We ran r2SCAN+rVV10 on a Cl atom (bonded to 3 Mo of the surface) of reacted WCl5 (split into Cl4W (on Mo and O) and Cl (on Mo)) on Mo(110), with half a layer of O in threefold hollows (2×1) (coverage 0.89 per nm²) (remark: other products may be lower) and found that its length of the shortest bond from chlorine to surface molybdenum is 2.48 Å, its longest Cl–Mo bond length to the surface is 2.61 Å and its vertical distance above the highest heavy atom of the adsorbate-free surface is 0.8 Å.